## TaAlAg4 [F-43m, No. 216]
GGA-PBEsol results
E_f: 0.48 eV/atom